Computed values

## HfZrO$_4$ (Pc), ($\mathrm{Al_{Zr}}$–$\mathrm{C_{O}}$) defect complex, polar orthorhombic phase, Hf and Zr in alternate (001) planes, charge 0, spin 1/2, on the O site with 1 Hf and 2 Zr at a mean 2.11 Å, about C1 symmetry, nucleus: Al with 3 O at 1.77 to 1.85 Å and 1 C at 1.94 Å, part of the defect, 1.94 Å from the atom with the most spin
PBEsol on HSE06 geometries results
remark: the isotropic part lacks core polarization
isotropic ²⁷Al hyperfine coupling a: -43.5 MHz
axial ²⁷Al hyperfine coupling b (A∥ = a + 2b): 1.80 MHz

## (Ge)(O)(Si)Si dangling-bond center, with the DB on the central Si, near the SiO$_2$/Si$_{0.5}$Ge$_{0.5}$(001) interface (Si$_{0.5}$Ge$_{0.5}$ coherently strained to Si), 0.7 Å into the Si0.5Ge0.5 from interface 2, total charge 0, reaction: Si-H + HF → Si-F + H2
HSE06 results
remark: one path at one site in one model; not checked against measurements
energy of the initial state relative to the neutral passivated site alone and HF in the gas: 0.23 eV
energy of the transition state relative to the neutral passivated site alone and HF in the gas: 1.54 eV
reaction energy from separated reactants to separated products: -0.86 eV

## the gas-phase silylation RuF5 + Si2Cl6 → Ru(SiCl3)F4 + SiCl3F
PBE0-D3(BJ) on a saddle from the learned potential OrbMol-v2 results
remark: not checked against measurements; DFT didn't confirm this saddle
transition-state electronic energy relative to the separated reactants (quartet path, step 1 of 2): -13.2 kJ/mol
transition-state electronic energy relative to the separated reactants (quartet path, step 2 of 2): -84.4 kJ/mol

## attack by H$_2$O$_2$, with retention of its O–O bond, that ruptures the Ta–O bond of a TaO(OH)$_2$-OTaO(OH)$_2$ cluster representing Ta$_2$O$_5$ in aqueous medium, 3 added explicit waters, c(etchant) = 1 mol/L, via initial addition of the new group to the metal
LC-ωPBE-D3(BJ)/SMD//B3LYP-D4 results
remark: this method missed its lab check; includes the metal's uptake of water; the metal may hold too few waters; forms with a further bridge, which can be much lower, were left out
Gibbs energy of the fourth transition state relative to the separated reactants (Ta-O breaks and H transfer, 25 °C): -50.7 kJ/mol
Gibbs energy of the product complex relative to the separated reactants (25 °C): -66.0 kJ/mol

## BN (F$\bar{4}$3m), ($\mathrm{O_{N}}$–$\mathrm{V_{B}}$) defect complex, charge -1, spin 1/2, about Cs symmetry, nucleus: N with 4 B at 1.56 to 1.59 Å, 2.44 Å from the atom with the most spin
r²SCAN on HSE06 geometries results
remark: in a test radical the isotropic part was over 25% off the all-electron value
isotropic ¹⁴N hyperfine coupling a: 7.50 MHz
axial ¹⁴N hyperfine coupling b (A∥ = a + 2b): 2.34 MHz

## Rh(CH$_2$CHCH$_2$)(CO)$_2$* → Rh(CH$_2$CCH$_2$)(CO)$_2$* + H* on the Si-terminated MnP-type RhSi(011) surface (b < a < c setting) with 12.6 Si nm⁻² preadsorbed, in-plane cell area 1.58 nm²
rev-vdW-DF2 results
remark: this method missed its lab check on clean surfaces' barriers; the barrier may be too high, as the path starts above the reactants' lowest state; the search may have missed a lower arrangement of the layer
energy of the transition state relative to the gas-phase reactant: 0.08 eV
energy of the transition state less that on the clean surface, both relative to the gas: 1.10 eV

## HfSiO$_4$ (I4$_1$/amd), $\mathrm{Co_{Hf}}$, total spin moment of 3 μB in the -2 charge state and 2 μB in the -3 charge state
r²SCAN results
remark: the host itself traps this carrier about as well; this method missed its lab check
transition level above valence band (-2/-3): 5.97 eV
transition level below conduction band (-2/-3): 0.03 eV

## Si$_2$H$_6$* → 2 SiH$_3$* step on the Si-terminated TaSi$_2$(10$\bar{1}$2) surface at a precoverage of 7.9 CH$_3$O per nm², in-plane cell area 1.53 nm²
harmonic transition-state theory on rev-vdW-DF2 results
remark: this method missed its lab check on clean surfaces' barriers; the layer has a lower arrangement that the search missed; the surface itself rearranges; counts from the reactant's rearranged layer; the top may be too high, as its layer is in a higher form than the reactant's; the search may have missed a lower arrangement of the layer; may include a further rebuilding of the surface; any barrier to entering the layer is left out
log10 of the reaction probability per collision from the gas (300 °C, if the layer doesn't block it): -19.7

## the reaction Mo(PhEt)* → Mo* + PhEt* on Mo(321), PhEt: ethylbenzene
harmonic transition-state theory on r²SCAN+rVV10//rev-vdW-DF2 results
remark: the same calculation in rev-vdW-DF2 missed its lab check on barriers; an adsorbate's ring lies on the surface, and has nearly left its metal; the barrier may be too low, as DFT didn't follow the whole path
log10 of the forward rate constant in s⁻¹ (200 °C): 3.2
log10 of the forward rate constant in s⁻¹ (300 °C): 5.0
log10 of the forward rate constant in s⁻¹ (400 °C): 6.3

## β-Ga2O3 (C2/m), Se on O's site, charge +3, spin 1/2, on the O site with 3 Ga at a mean 1.91 Å, about C1 symmetry, nucleus: Ga with 4 O at 1.81 to 1.89 Å, 3.1 Å from the atom with the most spin
DD-PBE0 on HSE06 geometries results
remark: this charge is never the stable one; the sign means little, as η is near 1
quadrupole coupling eQVzz/h of ⁶⁹Ga: 14.3 MHz

## aminated (001)-oriented monoclinic HfO$_2$ with surface densities of 3.8 nm⁻² for bridging NH$_2$ and 3.8 nm⁻² for bridging OH, surface Hf atom (bonded to 5 O, and to O of the adsorbate; 1.4 Å below the adsorbate-free surface's top heavy atom) beside reacted atomic O (turned into H2NO (with NH2 from the slab, on Hf)), surface coverage 0.95 nm⁻²
r²SCAN ΔSCF on r²SCAN+rVV10 geometries results
remark: its lab check passed, but had no case like this; the surface is metastable, as it has a lower form; other products may be lower; less sure for a transition metal in a compound
core-level Hf 4f7/2 binding-energy shift (relative to the substrate's own line): -0.15 eV
initial-state part of the Hf 4f7/2 shift (relative to the substrate's own line): -0.33 eV
final-state (screening) part of the Hf 4f7/2 shift (relative to the substrate's own line): 0.18 eV

## amorphous ternary oxide containing indium and zinc in a mole ratio of 2 to 1, In atom (with a share of the trapped electrons; neighbours O at 2.12, 2.19, 2.23 and 2.30 Å; nearest metal In at 2.84 Å; 4.78 Å from the defect) at an O vacancy holding one H (charge -1; as H on metal; the missing O was bonded to 4 In; nearest metals In at 2.0 Å, In at 2.2 Å, In at 2.3 Å, In at 2.6 Å and Zn at 3.5 Å)
r²SCAN results
remark: not checked against measurements; a learned potential made the glass; it may ionize in a larger cell; metals trap two of the electrons, and in HSE06 such forms are almost never as stable as charge +1; without the cell's charged background, about 0.2 eV higher per unit of positive charge; with the core hole its sign may differ
initial-state In 1s binding-energy shift (relative to its element's mean in the defect-free film): 0.23 eV
initial-state In 1s binding-energy shift (relative to the same atom without the defect): 0.32 eV

## monoclinic ZrO$_2$, ($\mathrm{N_{O}}$–$\mathrm{N_{O}}$) defect complex, charge +3, spin 1/2, on the O site with 3 Zr at a mean 2.09 Å and the O site with 3 Zr at a mean 2.09 Å, about C1 symmetry, nucleus: Zr with 5 O at 2.01 to 2.13 Å and 2 N at 2.30 to 2.36 Å, 2.3 Å from the atom with the most spin
HSE06 results
remark: the isotropic part is numerically unsure by about 3 MHz; the isotropic part lacks core polarization
isotropic ⁹¹Zr hyperfine coupling a: 24.2 MHz

## bond-breaking step AlH(CH$_3$)Cl* → AlHCl* + CH$_3$* on η2-CuAl(001) (b < c < a) terminated in Al/Cu
harmonic transition-state theory on optB88-vdW//rev-vdW-DF2 results
remark: the same calculation in rev-vdW-DF2 missed its lab check on barriers
log10 of the forward rate constant in s⁻¹ (200 °C): 5.6
log10 of the forward rate constant in s⁻¹ (300 °C): 6.8
log10 of the forward rate constant in s⁻¹ (400 °C): 7.7
log10 of the backward rate constant in s⁻¹ (300 °C, per site at unit coverages): 7.2
log10 of the reaction probability per collision from the gas (300 °C): 0.0

## film of HfO$_2$ on SiO$_2$-covered Si(001), O atom (bonded to 2 Si at 1.61 Å with an angle of 134°; 2.6 Å from the defect's centre; 1.3 Å into the amorphous SiO2 from the Si/SiO2 interface at the channel's upper face) at interstitial O (charge 0; 0.8 Å into the Si from the Si/SiO2 interface at the channel's upper face) in a stack
HSE06 results
remark: one small model of the interface
intrinsic-atomic-orbital (IAO) charge of O (ground state): -0.92 e

## *CF$_2$C(O)CC(CF$_3$)O → *CF$_3$C(O)CC(CF)O + *F over Rh(100)
RPBE//rev-vdW-DF2 results
activation barrier from the adsorbed reactant: 0.41 eV

## the reaction SiH3N(CH3)2* → SiH2N(CH3)2* + H* on Co/Si-terminated CoSi(100) precovered with 2.6 acac per nm², 1.56 nm² cell, acac: acetylacetonate
harmonic transition-state theory on rev-vdW-DF2 results
remark: this method missed its lab check on clean surfaces' barriers; it may split as it lands; may be too fast, as any rise to the separated fragments isn't counted
log10 of the forward rate constant in s⁻¹ (200 °C): 8.3
log10 of the forward rate constant in s⁻¹ (300 °C): 8.5
log10 of the forward rate constant in s⁻¹ (400 °C): 8.7

## the reaction cyclo[CH2CH2CHCHCH]* → CpH* + H* on Al/Ru-terminated RuAl(110)
rev-vdW-DF2 results
remark: not checked against measurements
reaction energy (each species adsorbed separately): -0.49 eV

## reaction Co(iPr-dad)2* → Co(CH3CH(CH3)NCHCNCH(CH3)CH3)(iPr-dad)* + H* on Si-terminated CoSi2(111) precovered with 5.4 Cl per nm², 1.49 nm² cell, iPr-dad: 1,4-diisopropyl-1,4-diazabutadiene
RPBE//rev-vdW-DF2 results
remark: the barrier may be too high, as the path starts above the reactants' lowest state; any barrier to entering the layer is left out
energy of the transition state relative to the gas-phase reactant: 1.21 eV

## gaseous RuI2, name: ruthenium diiodide
G0W0@ωB97X-D3(BJ)//ωB97X-D3(BJ) results
remark: not checked against measurements
binding energy of occupied level 13 (counted from the highest, with levels of like energy grouped): 13.5 eV
binding energy of occupied level 14 (counted from the highest, with levels of like energy grouped): 20.8 eV
binding energy of occupied level 15 (counted from the highest, with levels of like energy grouped): 21.3 eV

## zinc-blende SiGe (F-43m), Ga on Si's site next to a vacancy of Si, an ordered alloy, charge 0, spin 1/2, about C1 symmetry, nucleus: Si with 4 Ge at 2.39 to 2.41 Å, 2.4 Å from the atom with the most spin
HSE06 results
remark: the isotropic part lacks core polarization
isotropic ²⁹Si hyperfine coupling a: -8.61 MHz
axial ²⁹Si hyperfine coupling b (A∥ = a + 2b): -4.57 MHz

## single Ni atom adsorbed on free-standing monolayer 2H-WS$_2$ under −2% biaxial strain
HSE06 results
remark: a hybrid suits the metal reservoir poorly; not checked against measurements
formation energy when neutral (from fcc Ni): 1.79 eV

## a-In–Ga–Zn–O with cation ratio In:Ga:Zn = 1:3:2, O atom (bonded to 1 Ga and 2 Zn; to 1 Ga and 3 Zn without the defect; 2.84 Å from the defect) at an O vacancy holding one H (charge +1; as H on metal; the missing O was bonded to 1 Ga and 3 Zn; nearest metals Zn at 1.9 Å, Zn at 1.9 Å, Ga at 2.4 Å, Zn at 3.0 Å and Ga at 3.4 Å)
HSE06 on r²SCAN geometries results
remark: such values missed their lab check; a learned potential made the glass
quadrupole coupling C_Q of ¹⁷O: 5.50 MHz

## Si–O bond hydrolysis of Si(OH)F$_2$-OH in water, 3 additional explicit water molecules, pure water, associative mechanism
LC-ωPBE-D3(BJ)/SMD//B3LYP-D4 results
remark: this method missed its lab check; the change with temperature is unreliable
log10 of the Eyring rate per bond in s⁻¹ (80 °C, in pure water): 7.1
log10 of the Eyring rate per bond in s⁻¹ (160 °C, in pure water): 6.7

## bare w-ZnO(10$\bar{1}$0), adsorbed product of the step AlMe2(OiPr) → AlMe(OiPr)* + Me*, surface coverage 0.75 nm⁻²
r²SCAN on r²SCAN+rVV10 geometries results
remark: the product may have lower forms
shift of the vacuum level by the adsorbate (relative to the adsorbate-free surface): -0.30 eV

## (2×2) phase of fcc-site O on Ir(111) at 1/4 ML coverage, surface O atom (bonded to 3 Ir, and to Mo of the adsorbate; 0.1 Å below the adsorbate-free surface's top heavy atom) beside intact adsorbed MoOCl4, surface coverage 0.98 nm⁻²
r²SCAN ΔSCF on r²SCAN+rVV10 geometries results
remark: its lab check passed, but had no case like this; at best metastable, as a reacted form is lower
core-level O 1s binding energy (from the Fermi level, calibrated to one measured line): 531.03 eV

## rutile GeO2 (P42/mnm), Rh on Ge's site, charge -1, atom: O with 2 Ge at 1.84 to 1.85 Å and 1 Rh at 1.99 Å, 2.0 Å from the defect
PBEsol ΔSCF on r²SCAN geometries results
remark: such values missed their lab check
core-level O 1s binding-energy shift (relative to the perfect crystal): -0.69 eV

## amorphous ternary oxide containing gallium and zinc in a mole ratio of 1 to 5, O atom (bonded to 3 Zn; 3.95 Å from the defect) at interstitial H (charge +1; as a hydroxyl; nearest metals Zn at 2.6 Å, Zn at 2.6 Å, Zn at 2.7 Å, Zn at 3.1 Å and Ga at 3.4 Å)
HSE06 on r²SCAN geometries results
remark: such values missed their lab check; a learned potential made the glass; includes a lasting rearrangement of the glass
quadrupole coupling C_Q of ¹⁷O: 5.01 MHz

## the reaction MoF6(g) + 14/3 SiH3Cl(g) → MoSi2(s) + 7/6 SiCl4(g) + 3/2 SiF4(g) + 7 H2(g)
CCSD(T) with measured sublimation enthalpies and rev-vdW-DF2's formation energy of the solid results
reaction enthalpy at 298 K: -11.46 eV

## Mg on Ru's site in amorphous Ru50Ti50, mean over sites
PBEsol on r²SCAN geometries results
remark: not checked against measurements; a learned potential made the glass
substitution energy (against bulk Mg and bulk Ru): 0.99 eV

## H-terminated Ge(111) (one H per surface Ge atom), etch step (*Ge)SiH2F → *GeF + SiH2(g) (SiH2 leaving), simulation cell of 1.25 nm²
r²SCAN+rVV10 results
remark: other bonds change too; the saddle covers only part of the step
Ge-F distance at the transition state (a bond that the reaction forms): 2.06 Å
Si-F distance at the transition state (a bond that the reaction breaks): 1.79 Å
Si-Ge distance at the transition state (a bond that the reaction breaks): 2.96 Å

## bare Ag(100) following fluorine adsorption, 0.8 × 10¹⁴ cm⁻² F added, reaction HF(g) → F(surface) + 1/2 H2(g), surface area of 1.33 nm² per cell
rev-vdW-DF2//r²SCAN+rVV10 results
remark: r2SCAN+rVV10 missed its lab check
mean reaction energy (from zero up to this coverage): 0.05 eV